DFT results

transition-state theory on HSE06-D3(BJ)//r²SCAN+rVV10 gives HfCl4 adsorbed on a full inhibitor layer of butylphosphonic acid (bound by BuPO3H2 + OH* → PC4H10O3* + H2O; 1.4 per nm²) on amorphous WO3 with 4.1 OH per nm² (a model of tungsten's native oxide) (1.46 nm² cell, gas at 10 Pa) (remark: not checked against measurements; one patch of a glass that a learned potential made; the adsorbed precursor has a lower state, perhaps behind a barrier; with estimated vibrations) a log10 of the equilibrium fractional coverage of the molecular (non-dissociated) precursor state at 250 °C, ignoring its reactions of -1.5. transition-state theory on r²SCAN+rVV10 gives bis(cyclopentadienyl)cobalt adsorbed on a full inhibitor layer of (dimethylamino)trimethylsilane (bound by SiMe3(NMe2) → SiC5H14N* + ½ H2; 1.9 per nm²), less one molecule per cell, on bare Ru(0001) slab (1.57 nm² cell, gas at 10 Pa) (remark: not checked against measurements; with estimated vibrations) a log10 of the equilibrium fractional coverage of the molecular (non-dissociated) precursor state at 250 °C, ignoring its reactions of 0.0. transition-state theory on rev-vdW-DF2//r²SCAN+rVV10 gives tris(methylcyclopentadienyl)yttrium adsorbed on TiN(100) (clean surface) (1.16 nm² cell, gas at 10 Pa) (remark: not checked against measurements) a log10 of the equilibrium fractional coverage of the molecular (non-dissociated) precursor state at 250 °C, ignoring its reactions of -5.9. transition-state theory on r²SCAN+rVV10 gives bis(ethylbenzene)molybdenum adsorbed on clean (001) surface of C54-type TiSi2 (1.57 nm² cell, gas at 10 Pa) (remark: not checked against measurements; a structure isn't fully relaxed; the adsorbed molecule has a nearly broken bond; the slab has a lower form) a log10 of the equilibrium fractional coverage of the molecular (non-dissociated) precursor state at 250 °C, ignoring its reactions of 0.0. transition-state theory on ωB97M-V//r²SCAN+rVV10 predicts that MoO2Cl2 adsorbed on a full inhibitor layer of butanethiol (bound by BuSH + OH* → C4H9S* + H2O; 3.8 per nm²) on m-HfO2(-111) with surface hydroxyls present as bridging OH (2.3 nm⁻²) and terminal OH (2.3 nm⁻²) (1.31 nm² cell, gas at 10 Pa) (remark: not checked against measurements; with estimated vibrations) has a log10 of the equilibrium fractional coverage of the molecular (non-dissociated) precursor state at 400 °C, ignoring its reactions of -4.8. transition-state theory on optB88-vdW//r²SCAN+rVV10 gives bis(cyclopentadienyl)dimethylhafnium adsorbed on a full inhibitor layer of aniline (bound by aniline → C6H6N* + ½ H2; 2.7 per nm²), less one molecule per cell, on bare W(110) slab (1.48 nm² cell, gas at 10 Pa) (remark: not checked against measurements; with estimated vibrations) a log10 of the equilibrium fractional coverage of the molecular (non-dissociated) precursor state at 250 °C, ignoring its reactions of -3.7. transition-state theory on HSE06-D3(BJ)//r²SCAN+rVV10 gives HfCl4 adsorbed on a full inhibitor layer of pyridine (bound by pyridine → C5H4N* + H*; 2.0 per nm²), less one molecule per cell, on amorphous MoO3 with 4.1 OH per nm² (a model of molybdenum's native oxide) (1.46 nm² cell, gas at 10 Pa) (remark: not checked against measurements; a better pose may have been missed; one patch of a glass that a learned potential made; with estimated vibrations) a log10 of the equilibrium fractional coverage of the molecular (non-dissociated) precursor state at 250 °C, ignoring its reactions of 0.0. transition-state theory on optB88-vdW//r²SCAN+rVV10 gives MoO2Cl2 adsorbed on a full inhibitor layer of aniline (bound by aniline → C6H6N* + H*; 2.7 per nm²), less one molecule per cell, on bare NiSi(010), in the setting Pnma, whose b is the shortest axis (1.13 nm² cell, gas at 10 Pa) (remark: not checked against measurements; the slab has a lower form; with estimated vibrations) a log10 of the equilibrium fractional coverage of the molecular (non-dissociated) precursor state at 400 °C, ignoring its reactions of 0.0. transition-state theory on optB88-vdW//r²SCAN+rVV10 predicts that dicarbonyl(cyclopentadienyl)cobalt adsorbed on a full inhibitor layer of acetic acid (bound by AcOH + OH* → C2H3O2* + H2O; 3.4 per nm²), less one molecule per cell, on amorphous SiO2 with 4.1 OH per nm² (1.45 nm² cell, gas at 10 Pa) (remark: not checked against measurements; one patch of a glass that a learned potential made; the slab has a lower form; with estimated vibrations) has a log10 of the equilibrium fractional coverage of the molecular (non-dissociated) precursor state at 250 °C, ignoring its reactions of -6.2. transition-state theory on optB88-vdW//r²SCAN+rVV10 gives HfCl4 adsorbed on a full inhibitor layer of butylphosphonic acid (bound by BuPO3H2 → PC4H10O3* + H*; 2.8 per nm²) on wurtzite CoO(0001) with 5.7 bridging OH per nm² (a model of cobalt's native oxide) (1.40 nm² cell, gas at 10 Pa) (remark: not checked against measurements; it binds more strongly between the inhibitors; this method nearly closes the oxide's gap; with estimated vibrations) a log10 of the equilibrium fractional coverage of the molecular (non-dissociated) precursor state at 250 °C, ignoring its reactions of 0.0. transition-state theory on optB88-vdW//r²SCAN+rVV10 predicts that H2O adsorbed on a full inhibitor layer of butanoic acid (bound by nPrCOOH → C4H7O2* + ½ H2; 6.1 per nm²) on bare Cu(111) slab (1.48 nm² cell, gas at 10 Pa) (remark: r2SCAN+rVV10 missed its lab check on layers' densities and losses; includes a rearrangement of the surface; may be too slow, as its settled product isn't used) has a log10 of the equilibrium fractional coverage of the molecular (non-dissociated) precursor state at 250 °C, ignoring its reactions of -6.7. transition-state theory on optB88-vdW//r²SCAN+rVV10 predicts that MoCl5 adsorbed on a full inhibitor layer of aniline (bound by aniline → aniline*; 1.3 per nm²) on bare Ir(111) slab (1.59 nm² cell, gas at 10 Pa) (remark: not checked against measurements; with estimated vibrations) has a log10 of the equilibrium fractional coverage of the molecular (non-dissociated) precursor state at 400 °C, ignoring its reactions of 0.0.